Simulation summary

- rhombohedral Pd$_2$PtAu (space group R$\bar{3}$m, rhombohedral): r2SCAN Pd 4d PDOS per atom integrated over occupied states 9.3, occupied Pd 4d band center relative to the Fermi level -2.39 eV, Pt 5d PDOS per atom integrated over occupied states 8.9, occupied Pt 5d band center relative to the Fermi level -3.10 eV, Au 5d PDOS per atom integrated over occupied states 9.7, occupied Au 5d band center relative to the Fermi level -4.17 eV
- orthorhombic Cs$_2$MnZrS$_4$ (space group Fddd, orthorhombic): r²SCAN+rVV10 nearest-neighbour Zr–S distance 2.40 Å, nearest-neighbour Mn–S distance 2.41 Å, nearest-neighbour Cs–S distance 3.70 Å
- triclinic Rb$_2$Pu$_3$AsO$_{12}$ (space group P$\bar{1}$, triclinic): r²SCAN+U formation energy per atom -2.4 eV atom⁻¹
- orthorhombic Ti$_2$Ru$_3$Si (space group Cmmm, orthorhombic): r2SCAN ratio of absorption cross-section to particle volume for a small sphere suspended in water at wavelengths of 400 to 700 nm 6.0 μm²/μm³, ratio of absorption cross-section to particle volume for a small sphere suspended in water at wavelengths of 700 to 1350 nm 1.7 μm²/μm³
- Ag6V2O5(AsO4)2 (space group C2/c): r2SCAN single-crystal elastic constant C11 124 GPa, single-crystal elastic constant C12 63.9 GPa, single-crystal elastic constant C13 75.8 GPa, single-crystal elastic constant C22 84.3 GPa, single-crystal elastic constant C23 68.2 GPa, single-crystal elastic constant C33 141 GPa
- monoclinic HfZrS$_4$ (space group C2/m, monoclinic): HSE06 computed smallest direct gap 1.86 eV, computed electronic band gap E$_g$ with SOC included 1.65 eV, computed min. direct gap (incl. SOC) 1.80 eV
- orthorhombic Sr$_3$Ga$_3$Ge$_2$ (space group Cmcm, orthorhombic): r2SCAN imaginary part of the interband dielectric function at 0.5 eV 13, imaginary part of the interband dielectric function at 0.75 eV 19, imaginary part of the interband dielectric function at 1 eV 17, imaginary part of the interband dielectric function at 1.25 eV 19, imaginary part of the interband dielectric function at 1.5 eV 16, imaginary part of the interband dielectric function at 2 eV 18
- monoclinic HfSeS (space group C2/m, monoclinic): r²SCAN+rVV10 shifted to the HSE06 gap computed optical absorption onset relative to E$_g$ 0.38 eV, energy at which direct absorption first reaches 10 per micrometre 2.46 eV, α$_{direct}$ at λ = 589 nm 1.5 per μm, photovoltaic efficiency limit of a 0.5 μm film from direct optical transitions 20.8 %
- orthorhombic BaLaON (space group Pmc2$_1$, orthorhombic): r2SCAN convex hull distance ΔE$_{hull}$ 85 meV/atom, E$_{coh}$ 5.46 eV atom⁻¹, density 5.41 g/cm^3
- Ba3SrIn (space group Pmma): r2SCAN nearest-neighbour Ba–In distance 3.63 Å, distance between nearest strontium atoms 4.29 Å
- orthorhombic Zr$_4$SiN$_2$ (space group Cmcm, orthorhombic): r2SCAN (remark: metallic, and in good metals electrons carry most of the heat) electronic thermal conductivity LσT at 300 K (Wiedemann–Franz) 11 W/(m K), bulk-to-shear modulus ratio 1.82, longitudinal sound velocity 7.01 km s⁻¹, transverse wave speed c$_T$ 3.94 km s⁻¹, average speed of sound 4.39 km s⁻¹, Debye temperature θ$_D$ 526 K, minimum lattice thermal conductivity κ$_{min}$ 1.3 W/(m K)
- YS2Br2 (space group P-1): r²SCAN+rVV10 hole eff. mass (20° from c) 16 m_0, m$_h$* at 18° from [110] 29 m_0, m$_h$* at 28° from [1$\bar{1}$0] 41 m_0